Relaxed structures from a DFT study of Sn on Si's site at the C core of the basal 90° Shockley partial in SiC (P63mc)

They can include metastable forms and reference structures, such as a clean host or a free molecule. Learned potentials proposed many of the starting structures, and made any amorphous part.

The defect in the dipole's cell (C448Si447Sn), relaxed in r2SCAN:
896
Lattice="19.5304 -20.1947 -1.4829 17.7455 20.1947 1.5496 0 0 12.3107" pbc="T T T"
C 7.011 -2.955 -0.098
Si 5.294 -2.285 -0.103
C 19.101 -17.97 -0.035
Si 20.899 -17.345 -0.034
C 20.983 -15.45 -0.01
C 15.689 -15.425 -0.015
Si 17.462 -14.802 -0.009
Si 22.775 -14.822 -0.002
C 17.499 -12.908 0.013
C 22.815 -12.916 0.024
Si 15.737 -12.278 0.014
Si 21.041 -12.284 0.022
Si 26.388 -12.302 0.049
C 10.429 -10.419 0.023
C 15.737 -10.398 0.033
C 21.052 -10.389 0.041
Si 13.964 -9.782 0.033
Si 19.272 -9.759 0.041
C 8.649 -7.956 0.004
Si 10.423 -7.366 0.036
C 31.811 -5.315 0.027
Si 6.935 -4.846 -0.039
Si 28.178 -4.572 0.037
C 33.733 -2.811 -0.008
C 28.168 -2.599 0.001
Si 31.965 -2.149 -0.024
C 26.399 -10.387 0.053
Si 24.618 -9.741 0.051
C 13.943 -7.904 0.051
C 19.251 -7.863 0.061
C 24.615 -7.825 0.066
C 29.972 -7.82 0.052
Si 15.698 -7.261 0.06
Si 21.022 -7.229 0.067
Si 26.399 -7.173 0.067
C 10.417 -5.52 0.059
C 15.647 -5.377 0.085
C 20.968 -5.337 0.089
C 26.383 -5.252 0.081
Si 12.143 -4.827 0.083
Si 17.394 -4.728 0.091
Si 22.737 -4.691 0.096
C 12.092 -2.942 0.131
C 17.281 -2.836 0.116
C 22.621 -2.798 0.126
Si 15.486 -2.22 0.125
Si 20.794 -2.186 0.12
Si 26.224 -2.073 0.133
C 20.577 -0.303 0.14
Si 18.772 0.323 0.13
Si 10.328 -2.427 0.157
C 15.261 -0.334 0.153
Si 13.435 0.278 0.2
Si 24.047 0.37 0.196
C 25.841 -0.219 0.302
C 9.918 -0.598 0.464
C 8.365 -0.603 1.22
C 29.619 -0.194 1.302
C 2.895 -0.32 1.429
Si 4.709 0.289 1.389
Si 31.409 0.386 1.424
C 4.939 2.187 1.433
Si 18.243 -17.333 1.507
C 23.656 -15.465 1.535
C 18.328 -15.441 1.527
Si 14.833 -14.778 1.527
Si 20.109 -14.811 1.532
C 14.857 -12.896 1.549
Si 7.766 -7.353 1.535
C 7.779 -5.496 1.516
C 4.425 -2.894 1.455
C 30.997 -2.757 1.529
Si 7.899 -2.409 1.454
Si 2.703 -2.219 1.455
Si 34.666 -2.185 1.524
Si 29.207 -2.049 1.5
C 34.874 -0.292 1.488
Si 36.676 0.332 1.501
C 31.585 2.274 1.497
Si 6.775 2.819 1.46
Si 33.359 2.881 1.511
Si 28.166 3.02 1.525
C 6.814 4.715 1.509
C 28.178 4.868 1.54
Si 29.948 5.449 1.538
Si 10.43 10.445 1.545
C 15.798 12.31 1.53
C 21.099 12.282 1.533
Si 17.583 12.93 1.527
Si 22.872 12.885 1.533
Si 12.242 12.978 1.529
C 17.641 14.823 1.505
C 22.908 14.764 1.509
Si 19.432 15.448 1.499
Si 14.097 15.486 1.502
C 19.548 17.347 1.469
Si 17.805 17.994 1.469
C 20.151 -12.912 1.556
C 25.485 -12.929 1.583
Si 13.092 -12.274 1.55
Si 18.383 -12.283 1.556
Si 23.71 -12.287 1.57
C 13.089 -10.409 1.567
C 18.389 -10.394 1.575
C 23.724 -10.383 1.585
Si 11.314 -9.811 1.565
Si 16.614 -9.766 1.576
Si 21.941 -9.751 1.584
Si 27.292 -9.74 1.596
C 11.304 -7.951 1.576
C 16.589 -7.876 1.596
C 21.927 -7.848 1.602
C 27.296 -7.813 1.602
Si 13.056 -7.302 1.592
Si 18.352 -7.243 1.603
Si 23.706 -7.206 1.608
Si 29.079 -7.166 1.59
C 13.022 -5.429 1.619
C 18.296 -5.355 1.626
C 23.665 -5.307 1.628
C 29.092 -5.232 1.577
Si 9.547 -4.933 1.6
Si 14.755 -4.754 1.629
Si 20.055 -4.713 1.632
Si 30.923 -4.658 1.563
Si 25.445 -4.642 1.632
C 10.512 2.092 1.647
C 21.249 2.229 1.647
C 26.43 2.39 1.638
Si 12.307 2.772 1.648
Si 17.702 2.837 1.641
Si 22.987 2.876 1.646
C 12.24 4.678 1.605
C 17.615 4.726 1.612
C 22.921 4.76 1.611
Si 8.629 5.309 1.565
Si 14.023 5.334 1.605
Si 19.38 5.364 1.608
Si 24.663 5.43 1.596
C 8.637 7.236 1.557
C 13.993 7.242 1.58
C 19.339 7.257 1.583
C 24.643 7.299 1.577
C 29.954 7.318 1.558
Si 12.207 7.873 1.572
Si 17.559 7.879 1.579
Si 22.869 7.892 1.579
Si 28.18 7.919 1.562
C 12.207 9.785 1.552
C 17.549 9.77 1.557
C 22.856 9.764 1.562
Si 15.776 10.408 1.551
Si 21.088 10.395 1.555
Si 26.397 10.376 1.565
C 9.566 -3.11 1.665
C 14.656 -2.861 1.661
C 19.936 -2.82 1.656
C 25.351 -2.744 1.669
Si 12.873 -2.261 1.68
Si 18.128 -2.202 1.656
Si 23.487 -2.155 1.669
C 17.923 -0.316 1.67
C 23.219 -0.278 1.721
Si 16.111 0.309 1.683
Si 21.419 0.339 1.683
C 15.939 2.202 1.65
C 12.588 -0.376 1.764
Si 10.714 0.184 1.894
Si 26.623 0.545 1.883
Si 7.504 0.205 2.761
Si 28.831 0.548 2.806
C 5.617 -0.363 2.876
C 19.1 -17.969 3.044
Si 20.898 -17.343 3.044
Si 6.934 -4.859 3.045
C 7.01 -2.988 2.996
Si 5.331 -2.26 2.973
C 32.234 -0.262 2.977
Si 2.053 0.321 2.969
Si 34.032 0.349 3.022
C 7.685 2.112 2.97
C 2.237 2.214 2.985
C 34.204 2.239 3.048
C 29.008 2.394 3.042
Si 4.054 2.83 2.98
Si 30.766 2.943 3.044
Si 5.926 5.354 3.043
C 14.974 14.842 3.045
C 20.284 14.801 3.044
Si 22.065 15.412 3.044
Si 16.776 15.465 3.04
C 16.891 17.362 3.014
C 15.688 -15.425 3.062
C 20.982 -15.449 3.068
Si 17.462 -14.801 3.069
Si 22.774 -14.824 3.076
C 17.499 -12.908 3.091
C 22.813 -12.917 3.102
Si 15.736 -12.277 3.091
Si 21.04 -12.284 3.099
Si 26.389 -12.305 3.127
C 10.429 -10.419 3.101
C 15.737 -10.398 3.11
C 21.052 -10.389 3.118
C 26.4 -10.388 3.132
Si 13.964 -9.782 3.11
Si 19.272 -9.759 3.119
Si 24.619 -9.742 3.128
C 8.648 -7.954 3.08
C 13.943 -7.903 3.128
C 19.251 -7.863 3.138
C 24.615 -7.826 3.143
C 29.973 -7.82 3.13
Si 10.422 -7.363 3.115
Si 15.698 -7.26 3.138
Si 21.022 -7.229 3.144
Si 26.399 -7.173 3.145
C 10.416 -5.516 3.139
C 31.811 -5.314 3.105
Si 28.178 -4.572 3.114
C 33.733 -2.811 3.07
C 28.168 -2.599 3.079
Si 31.965 -2.149 3.054
Si 9.546 2.698 3.14
C 9.529 4.634 3.119
C 14.937 4.711 3.15
C 25.545 4.831 3.136
C 30.812 4.816 3.071
Si 11.322 5.302 3.134
Si 16.711 5.354 3.146
Si 22.03 5.381 3.145
Si 27.3 5.465 3.09
C 11.311 7.226 3.111
C 16.672 7.252 3.121
C 21.995 7.266 3.121
C 27.295 7.325 3.099
Si 9.532 7.874 3.097
Si 14.886 7.874 3.115
Si 20.219 7.882 3.118
Si 25.519 7.91 3.112
C 9.538 9.796 3.085
C 14.882 9.774 3.094
C 20.207 9.766 3.098
C 25.511 9.77 3.105
Si 13.105 10.42 3.088
Si 18.437 10.402 3.092
Si 23.737 10.383 3.097
C 13.126 12.332 3.07
C 18.455 12.297 3.069
C 23.739 12.256 3.078
Si 14.919 12.946 3.066
Si 20.232 12.914 3.068
C 15.647 -5.377 3.162
C 20.969 -5.338 3.166
C 26.383 -5.252 3.159
Si 12.141 -4.823 3.161
Si 17.394 -4.728 3.168
Si 22.738 -4.691 3.174
C 12.088 -2.937 3.208
C 17.28 -2.836 3.193
C 22.621 -2.798 3.204
Si 10.324 -2.413 3.231
Si 15.486 -2.22 3.202
Si 20.794 -2.186 3.198
Si 26.224 -2.074 3.211
C 15.261 -0.334 3.231
C 20.578 -0.303 3.217
Si 18.772 0.323 3.207
C 13.248 2.172 3.2
C 18.606 2.215 3.184
C 23.866 2.26 3.191
Si 15.021 2.819 3.184
Si 20.357 2.851 3.18
Si 25.569 2.97 3.175
C 20.276 4.737 3.151
Si 13.435 0.279 3.276
Si 24.047 0.37 3.274
C 25.841 -0.219 3.379
C 9.908 -0.577 3.533
C 8.314 -0.557 4.19
C 29.619 -0.194 4.38
Si 4.757 0.291 4.445
C 4.435 -2.878 4.525
Si 7.892 -2.393 4.519
Si 2.71 -2.216 4.528
C 2.926 -0.319 4.491
Si 31.408 0.386 4.501
C 4.937 2.185 4.51
Si 6.776 2.774 4.518
C 19.547 17.345 4.55
Si 17.804 17.994 4.549
C 17.992 19.891 4.527
Si 18.242 -17.332 4.584
C 23.656 -15.469 4.611
C 18.327 -15.44 4.605
Si 14.833 -14.778 4.605
Si 20.108 -14.81 4.61
C 14.857 -12.895 4.627
C 20.15 -12.911 4.633
Si 13.092 -12.274 4.628
Si 18.382 -12.282 4.633
Si 23.711 -12.29 4.646
C 13.089 -10.409 4.645
Si 11.314 -9.811 4.643
Si 7.768 -7.356 4.614
C 7.781 -5.501 4.597
Si 30.923 -4.657 4.641
C 30.996 -2.757 4.607
Si 34.665 -2.185 4.603
Si 29.207 -2.049 4.577
C 34.873 -0.291 4.567
Si 36.675 0.333 4.58
C 31.585 2.275 4.575
Si 33.359 2.882 4.588
Si 28.166 3.02 4.602
C 6.819 4.684 4.574
C 28.178 4.868 4.618
Si 8.627 5.293 4.64
Si 29.948 5.449 4.616
C 8.636 7.226 4.634
C 29.954 7.318 4.636
Si 12.205 7.868 4.648
Si 28.18 7.919 4.64
C 12.207 9.781 4.629
C 17.55 9.77 4.635
C 22.856 9.764 4.639
Si 10.43 10.444 4.623
Si 15.776 10.408 4.629
Si 21.088 10.394 4.633
Si 26.397 10.377 4.642
C 15.799 12.31 4.608
C 21.099 12.28 4.611
Si 17.583 12.93 4.605
Si 22.871 12.882 4.612
Si 12.241 12.978 4.606
C 17.641 14.823 4.583
C 22.908 14.756 4.589
Si 19.431 15.448 4.578
Si 14.097 15.486 4.58
C 25.487 -12.939 4.656
C 18.388 -10.394 4.653
C 23.725 -10.385 4.662
Si 16.614 -9.766 4.653
Si 21.942 -9.752 4.662
Si 27.292 -9.74 4.673
C 11.304 -7.95 4.654
C 16.589 -7.876 4.673
C 21.928 -7.848 4.68
C 27.296 -7.813 4.68
Si 13.056 -7.302 4.669
Si 18.353 -7.243 4.68
Si 23.706 -7.206 4.686
Si 29.079 -7.166 4.668
C 13.022 -5.428 4.695
C 18.297 -5.355 4.703
C 23.665 -5.308 4.706
C 29.091 -5.232 4.655
Si 9.543 -4.923 4.677
Si 14.755 -4.754 4.706
Si 20.055 -4.713 4.709
Si 25.445 -4.642 4.709
C 9.559 -3.092 4.742
C 14.656 -2.861 4.738
C 19.936 -2.82 4.733
C 25.351 -2.744 4.747
Si 18.129 -2.202 4.733
Si 23.487 -2.155 4.747
C 17.924 -0.316 4.747
C 10.512 2.086 4.726
C 15.94 2.202 4.728
C 21.249 2.229 4.724
C 26.43 2.389 4.716
Si 12.306 2.77 4.725
Si 17.702 2.837 4.718
Si 22.987 2.876 4.723
C 12.238 4.674 4.683
C 17.616 4.726 4.689
C 22.921 4.76 4.688
Si 14.022 5.333 4.682
Si 19.38 5.364 4.685
Si 24.663 5.43 4.673
C 13.992 7.241 4.657
C 19.339 7.257 4.661
C 24.643 7.299 4.655
Si 17.559 7.879 4.656
Si 22.869 7.892 4.656
Si 12.873 -2.262 4.756
C 12.586 -0.378 4.84
C 23.219 -0.278 4.799
Si 16.112 0.309 4.76
Si 21.419 0.339 4.76
Si 10.713 0.183 4.969
Si 26.623 0.545 4.961
Si 7.492 0.209 5.811
Si 28.831 0.548 5.884
C 5.618 -0.361 5.957
Si 2.07 0.321 6.037
C 7.684 2.109 6.046
C 19.1 -17.969 6.119
Si 20.899 -17.343 6.12
C 15.688 -15.425 6.14
C 20.982 -15.449 6.144
Si 17.462 -14.801 6.147
Si 6.935 -4.857 6.119
C 7.012 -2.984 6.067
C 33.731 -2.811 6.147
Si 5.333 -2.257 6.051
Si 31.964 -2.149 6.132
C 32.232 -0.262 6.054
Si 34.029 0.35 6.099
C 2.239 2.213 6.061
C 34.203 2.24 6.125
C 29.008 2.394 6.12
Si 4.054 2.827 6.057
Si 30.766 2.943 6.122
C 30.812 4.816 6.149
Si 5.929 5.339 6.113
C 13.126 12.331 6.148
C 18.457 12.298 6.147
Si 14.919 12.945 6.143
Si 20.233 12.916 6.145
C 14.973 14.841 6.122
C 20.288 14.805 6.122
Si 22.069 15.418 6.118
Si 16.775 15.464 6.118
C 16.89 17.362 6.092
Si 22.773 -14.824 6.152
C 17.499 -12.908 6.169
C 22.813 -12.918 6.178
Si 15.736 -12.277 6.169
Si 21.04 -12.284 6.176
Si 26.389 -12.304 6.2
C 10.429 -10.42 6.178
C 15.737 -10.398 6.188
C 21.052 -10.389 6.196
C 26.4 -10.388 6.207
Si 13.964 -9.782 6.187
Si 19.272 -9.759 6.196
Si 24.619 -9.742 6.205
C 8.65 -7.957 6.158
C 13.943 -7.904 6.205
C 19.251 -7.863 6.216
C 24.615 -7.826 6.221
C 29.972 -7.82 6.207
Si 10.422 -7.361 6.191
Si 15.698 -7.261 6.215
Si 21.022 -7.229 6.222
Si 26.399 -7.173 6.222
C 10.415 -5.512 6.214
C 15.648 -5.377 6.239
C 20.969 -5.338 6.244
C 26.383 -5.252 6.237
C 31.811 -5.315 6.182
Si 12.142 -4.824 6.237
Si 17.395 -4.728 6.246
Si 28.178 -4.572 6.192
C 28.168 -2.599 6.157
Si 9.547 2.692 6.217
C 9.528 4.629 6.197
C 14.936 4.71 6.227
C 20.276 4.737 6.229
C 25.545 4.831 6.213
Si 11.321 5.299 6.212
Si 16.71 5.353 6.223
Si 22.03 5.38 6.223
Si 27.3 5.464 6.168
C 11.311 7.223 6.189
C 16.671 7.252 6.198
C 21.995 7.266 6.199
C 27.295 7.324 6.177
Si 9.531 7.87 6.173
Si 14.885 7.873 6.193
Si 20.219 7.882 6.196
Si 25.52 7.91 6.189
C 9.537 9.794 6.162
C 14.882 9.773 6.171
C 20.207 9.765 6.176
C 25.511 9.77 6.182
Si 13.105 10.419 6.165
Si 18.438 10.402 6.17
Si 23.738 10.382 6.176
C 23.74 12.255 6.156
Si 22.737 -4.691 6.251
C 12.09 -2.938 6.285
C 17.282 -2.836 6.27
C 22.621 -2.798 6.281
Si 10.327 -2.411 6.307
Si 15.488 -2.22 6.278
Si 20.794 -2.186 6.275
Si 26.224 -2.074 6.288
C 15.263 -0.335 6.306
C 20.578 -0.303 6.295
Si 18.772 0.323 6.285
C 13.248 2.17 6.277
C 18.606 2.215 6.261
C 23.866 2.26 6.269
Si 15.021 2.818 6.262
Si 20.357 2.851 6.258
Si 25.569 2.97 6.253
Si 13.438 0.277 6.35
Si 24.047 0.37 6.352
C 25.841 -0.219 6.457
C 9.909 -0.575 6.597
C 8.323 -0.559 7.221
C 29.618 -0.194 7.458
Si 4.758 0.29 7.526
C 4.433 -2.879 7.6
Si 7.894 -2.395 7.59
Si 2.709 -2.216 7.604
C 2.928 -0.32 7.568
C 34.872 -0.291 7.641
Si 31.408 0.386 7.579
C 4.938 2.183 7.589
Si 6.776 2.774 7.594
C 19.55 17.347 7.623
Si 17.807 17.995 7.624
C 18.002 19.891 7.599
Si 18.243 -17.333 7.661
C 23.656 -15.466 7.687
C 18.328 -15.441 7.682
Si 14.833 -14.778 7.683
Si 20.109 -14.811 7.688
C 14.857 -12.896 7.705
C 20.151 -12.912 7.711
C 25.485 -12.927 7.728
Si 13.092 -12.274 7.706
Si 18.383 -12.283 7.711
Si 23.709 -12.286 7.722
C 13.089 -10.409 7.722
C 18.389 -10.394 7.731
C 23.723 -10.382 7.74
Si 11.314 -9.811 7.719
Si 16.614 -9.766 7.731
Si 21.941 -9.75 7.739
C 11.304 -7.95 7.729
Si 7.768 -7.358 7.69
Si 13.057 -7.304 7.745
Si 29.079 -7.166 7.745
C 7.782 -5.503 7.671
C 29.091 -5.232 7.732
Si 30.923 -4.657 7.718
C 30.996 -2.757 7.684
Si 34.665 -2.185 7.678
Si 29.207 -2.049 7.655
Si 36.674 0.333 7.651
C 31.585 2.275 7.653
Si 33.359 2.882 7.666
Si 28.166 3.02 7.68
C 6.818 4.684 7.65
C 28.178 4.867 7.696
Si 8.627 5.292 7.717
Si 29.948 5.449 7.693
C 8.636 7.225 7.711
C 13.992 7.24 7.734
C 19.339 7.257 7.738
C 24.643 7.299 7.732
C 29.954 7.318 7.714
Si 12.205 7.867 7.725
Si 17.559 7.879 7.734
Si 22.869 7.892 7.734
Si 28.18 7.918 7.717
C 12.207 9.781 7.706
C 17.55 9.77 7.712
C 22.856 9.763 7.717
Si 10.43 10.444 7.699
Si 15.776 10.408 7.706
Si 21.088 10.394 7.711
Si 26.398 10.375 7.719
C 15.799 12.31 7.685
C 21.099 12.28 7.688
Si 17.583 12.931 7.682
Si 22.872 12.883 7.689
Si 12.241 12.978 7.684
C 17.642 14.823 7.66
C 22.908 14.76 7.665
Si 19.432 15.45 7.655
Si 14.097 15.486 7.658
Si 27.292 -9.74 7.75
C 16.589 -7.876 7.751
C 21.927 -7.847 7.758
C 27.296 -7.813 7.757
Si 18.352 -7.243 7.758
Si 23.706 -7.206 7.763
C 13.025 -5.431 7.77
C 18.296 -5.355 7.78
C 23.665 -5.307 7.784
Si 9.544 -4.923 7.754
Si 14.757 -4.756 7.782
Si 20.055 -4.713 7.787
Si 25.445 -4.642 7.787
C 9.563 -3.09 7.819
C 14.661 -2.863 7.814
C 19.936 -2.82 7.811
C 25.351 -2.744 7.824
Si 12.88 -2.266 7.831
Si 18.128 -2.202 7.811
Si 23.487 -2.155 7.825
C 17.923 -0.317 7.825
Si 16.111 0.308 7.837
Si 21.419 0.339 7.838
C 10.514 2.081 7.804
C 15.939 2.201 7.806
C 21.249 2.229 7.802
C 26.43 2.389 7.794
Si 12.306 2.769 7.803
Si 17.702 2.837 7.796
Si 22.987 2.876 7.801
C 12.238 4.673 7.76
C 17.615 4.726 7.767
C 22.921 4.76 7.766
Si 14.021 5.332 7.759
Si 19.38 5.364 7.763
Si 24.663 5.43 7.751
C 12.593 -0.382 7.913
C 23.219 -0.278 7.877
Si 10.73 0.174 8.034
Si 26.622 0.545 8.039
Si 7.503 0.205 8.847
C 5.622 -0.367 9.044
Si 28.831 0.548 8.962
C 7.001 -3.005 9.13
Si 5.33 -2.266 9.13
C 32.234 -0.262 9.132
Si 2.05 0.322 9.105
C 7.685 2.11 9.127
C 2.238 2.214 9.136
Si 4.055 2.829 9.134
C 19.101 -17.97 9.198
Si 20.9 -17.346 9.198
C 20.984 -15.45 9.223
C 15.689 -15.425 9.218
Si 17.462 -14.802 9.224
Si 22.775 -14.823 9.23
C 17.499 -12.908 9.246
Si 15.737 -12.277 9.247
C 8.649 -7.955 9.237
Si 6.929 -4.87 9.191
C 33.733 -2.811 9.224
C 28.168 -2.599 9.234
Si 31.965 -2.149 9.209
Si 34.032 0.349 9.176
C 34.204 2.239 9.203
C 29.008 2.394 9.197
Si 30.766 2.943 9.199
C 30.812 4.816 9.227
Si 5.924 5.357 9.182
Si 27.3 5.464 9.246
Si 9.532 7.874 9.249
C 9.538 9.796 9.238
C 14.882 9.773 9.248
Si 13.105 10.42 9.242
Si 18.437 10.402 9.247
C 13.126 12.331 9.225
C 18.456 12.298 9.225
C 23.74 12.254 9.232
Si 14.919 12.945 9.22
Si 20.233 12.915 9.222
C 14.973 14.841 9.2
C 20.287 14.804 9.198
Si 22.068 15.417 9.194
Si 16.775 15.464 9.194
C 16.89 17.362 9.167
C 22.815 -12.916 9.256
Si 21.041 -12.284 9.254
Si 26.388 -12.303 9.278
C 10.429 -10.419 9.255
C 15.737 -10.398 9.266
C 21.052 -10.389 9.274
C 26.399 -10.387 9.285
Si 13.964 -9.782 9.265
Si 19.272 -9.759 9.274
Si 24.618 -9.741 9.283
C 13.943 -7.904 9.283
C 19.25 -7.863 9.294
C 24.615 -7.825 9.299
C 29.972 -7.82 9.285
Si 10.423 -7.364 9.267
Si 15.698 -7.261 9.293
Si 21.022 -7.229 9.3
Si 26.399 -7.173 9.3
C 10.418 -5.516 9.289
C 15.647 -5.377 9.318
C 20.968 -5.337 9.322
C 26.383 -5.252 9.314
C 31.811 -5.314 9.26
Si 12.149 -4.831 9.314
Si 17.394 -4.728 9.324
Si 22.737 -4.691 9.329
Si 28.178 -4.572 9.27
C 17.281 -2.836 9.348
C 18.606 2.215 9.339
C 23.866 2.26 9.346
Si 9.547 2.694 9.294
Si 15.021 2.818 9.339
Si 20.357 2.851 9.336
Si 25.569 2.97 9.331
C 9.528 4.631 9.275
C 14.937 4.71 9.304
C 20.276 4.737 9.306
C 25.545 4.831 9.291
Si 11.322 5.3 9.289
Si 16.71 5.353 9.3
Si 22.03 5.38 9.301
C 11.311 7.225 9.267
C 16.671 7.252 9.276
C 21.995 7.266 9.277
C 27.295 7.324 9.254
Si 14.885 7.874 9.27
Si 20.219 7.882 9.274
Si 25.52 7.91 9.267
C 20.206 9.765 9.253
C 25.511 9.77 9.26
Si 23.738 10.381 9.252
C 12.108 -2.951 9.36
C 22.621 -2.798 9.359
Si 10.354 -2.428 9.38
Si 15.487 -2.221 9.357
Si 20.794 -2.186 9.353
Si 26.224 -2.074 9.366
C 15.261 -0.335 9.385
C 20.577 -0.303 9.373
Si 13.435 0.276 9.429
Si 18.772 0.323 9.363
Si 24.047 0.37 9.429
C 13.246 2.169 9.355
C 25.841 -0.219 9.535
C 9.954 -0.598 9.653
C 8.416 -0.654 10.14
C 29.619 -0.194 10.535
Si 7.913 -2.429 10.629
C 2.889 -0.321 10.628
Si 4.702 0.287 10.591
Si 18.244 -17.333 10.739
C 4.421 -2.895 10.67
Si 2.7 -2.219 10.677
Si 29.207 -2.049 10.733
C 34.874 -0.292 10.72
Si 36.676 0.332 10.731
Si 31.409 0.386 10.657
C 4.94 2.186 10.669
C 31.585 2.274 10.73
Si 6.775 2.831 10.664
Si 33.359 2.881 10.744
C 6.812 4.722 10.714
C 17.641 14.822 10.737
C 22.904 14.751 10.74
Si 19.43 15.448 10.731
Si 14.097 15.486 10.735
C 19.545 17.345 10.697
Si 17.803 17.994 10.699
C 17.991 19.891 10.669
C 23.657 -15.465 10.766
C 18.328 -15.441 10.76
Si 14.833 -14.778 10.76
Si 20.11 -14.811 10.765
C 14.857 -12.896 10.782
C 20.151 -12.912 10.789
C 25.487 -12.929 10.812
Si 13.092 -12.274 10.783
Si 18.383 -12.283 10.789
Si 23.71 -12.287 10.801
C 13.089 -10.409 10.8
C 18.389 -10.394 10.808
C 23.724 -10.383 10.818
Si 11.314 -9.811 10.797
Si 16.614 -9.766 10.809
Si 21.941 -9.751 10.817
Si 27.291 -9.739 10.828
C 11.304 -7.951 10.807
C 16.589 -7.876 10.829
C 21.927 -7.848 10.836
C 27.296 -7.812 10.835
Si 7.767 -7.354 10.77
Si 13.056 -7.304 10.825
Si 18.352 -7.243 10.836
Si 23.706 -7.206 10.841
Si 29.079 -7.166 10.823
C 7.781 -5.497 10.75
C 29.092 -5.232 10.81
Si 9.55 -4.932 10.831
Si 30.923 -4.658 10.796
C 30.997 -2.757 10.762
Si 34.666 -2.185 10.757
Si 28.166 3.02 10.758
C 12.239 4.676 10.838
C 17.615 4.726 10.845
C 22.921 4.76 10.844
C 28.178 4.868 10.773
Si 8.63 5.308 10.793
Si 14.023 5.333 10.836
Si 19.38 5.364 10.84
Si 24.663 5.43 10.829
Si 29.948 5.449 10.771
C 8.637 7.235 10.788
C 13.993 7.241 10.812
C 19.339 7.257 10.816
C 24.643 7.299 10.81
C 29.954 7.318 10.791
Si 12.207 7.872 10.802
Si 17.559 7.879 10.811
Si 22.869 7.892 10.812
Si 28.18 7.918 10.795
C 12.207 9.784 10.783
C 17.55 9.77 10.79
C 22.856 9.764 10.795
Si 10.43 10.445 10.777
Si 15.776 10.408 10.784
Si 21.087 10.393 10.788
Si 26.398 10.376 10.798
C 15.798 12.31 10.763
C 21.097 12.278 10.766
Si 17.583 12.93 10.76
Si 22.869 12.878 10.765
Si 12.241 12.978 10.761
C 13.024 -5.432 10.852
C 18.296 -5.355 10.859
C 23.665 -5.307 10.861
Si 14.756 -4.756 10.861
Si 20.054 -4.713 10.865
Si 25.445 -4.642 10.865
C 9.579 -3.105 10.891
C 14.659 -2.863 10.895
C 19.936 -2.82 10.889
C 25.351 -2.744 10.902
Si 12.877 -2.267 10.913
Si 18.128 -2.202 10.889
Si 23.487 -2.155 10.903
C 17.923 -0.317 10.903
Si 16.11 0.308 10.915
Si 21.419 0.339 10.916
C 10.505 2.085 10.886
C 15.939 2.201 10.883
C 21.249 2.229 10.88
C 26.43 2.389 10.871
Si 12.306 2.77 10.881
Si 17.702 2.837 10.874
Si 22.987 2.876 10.879
C 12.589 -0.382 10.998
C 23.219 -0.278 10.955
Si 10.723 0.178 11.116
Si 26.623 0.545 11.116
Sn 7.457 0.239 11.901
Si 28.831 0.548 12.039
C 5.414 -0.415 12.127
C 32.234 -0.262 12.21
Si 2.058 0.318 12.194
C 2.239 2.211 12.216
C 7.707 2.324 12.218
Si 4.054 2.829 12.214
C 16.891 17.362 12.246
Si 34.032 0.349 12.254
C 34.204 2.239 12.28
C 29.008 2.394 12.275
Si 30.767 2.943 12.277
C 30.812 4.816 12.305
Si 5.927 5.353 12.27
Si 27.3 5.465 12.323
C 11.317 7.236 12.344
C 27.295 7.324 12.332
Si 9.534 7.877 12.329
Si 14.886 7.874 12.348
Si 25.519 7.91 12.345
C 9.538 9.798 12.317
C 14.882 9.774 12.326
C 20.206 9.765 12.331
C 25.511 9.77 12.338
Si 13.105 10.42 12.32
Si 18.437 10.402 12.325
Si 23.737 10.383 12.331
C 13.126 12.332 12.303
C 18.455 12.297 12.302
C 23.739 12.255 12.311
Si 14.919 12.945 12.298
Si 20.231 12.913 12.3
C 14.974 14.842 12.278
C 20.283 14.801 12.275
Si 22.063 15.41 12.267
Si 16.776 15.465 12.272
C 13.247 2.171 12.432
C 18.606 2.215 12.417
C 23.866 2.26 12.424
Si 9.565 2.752 12.376
Si 15.021 2.819 12.417
Si 20.357 2.851 12.413
Si 25.569 2.97 12.408
C 9.546 4.669 12.353
C 14.937 4.711 12.382
C 20.276 4.737 12.384
C 25.545 4.831 12.369
Si 11.331 5.319 12.367
Si 16.711 5.353 12.378
Si 22.03 5.381 12.378
C 16.672 7.252 12.354
C 21.995 7.266 12.354
Si 20.219 7.882 12.352
C 17.995 19.89 13.754
